Calculated properties

crystal  symmetry  system  method  remark  energy of the pair relative to the two isolated defects [eV]
Sn6Ge14As  Cm  middle pair  PET-OMat-S (machine-learned potential)  -  0.268
Ga7 Li1 Nb10  No. 8  pair in the far arrangement  r2SCAN+SOC  doubtful: it includes the strain energy of another functional's geometry  -1.054
As1 Ge8 P7 Ru2  No. 1  short dopant–dopant distance  HISS  doubtful: it includes the strain energy of another functional's geometry  -0.009
Ag4 Cu4 S7 Se1 Ti2  No. 5  short dopant–dopant distance  r2SCAN+D3(BJ)-ATM+SOC  doubtful: it includes the strain energy of another functional's geometry  -0.002
Ca7 Mg2 N5 S1  No. 1  pair in the far arrangement  r2SCAN+D3(BJ)  doubtful: the cells may differ in a second way, such as a distortion that only some of them made, so their differences needn't come from the stated change  0.437
Hf9In2Ga25  I4/mmm  far pair  HSE03  doubtful: it includes the strain energy of another functional's geometry  0.013
I1 Rb4 Sn2 Te9  No. 1  pair in the far arrangement  PBEsol  doubtful  -0.108
Ge6 Mg5 O18 Pb1  No. 15  pair in the far arrangement  r2SCAN  -  -0.420
Al8 Ni7 Si1  No. 227  pair in the far arrangement  HSE03  doubtful: it includes the strain energy of another functional's geometry  0.471
Hg3Zn12S3As2Se10  Cm  far pair  r2SCAN+D4  doubtful: the reference from which the result counts may be unsound  -0.307
C21 Hf7 Mo2 Nb12 W7  No. 146  pair in the far arrangement  r2SCAN  doubtful: the cells may differ in a second way, such as a distortion that only some of them made, so their differences needn't come from the stated change  0.933
Mg5NiRh5P  C2/m  close pair  AM05  doubtful: it includes the strain energy of another functional's geometry  0.095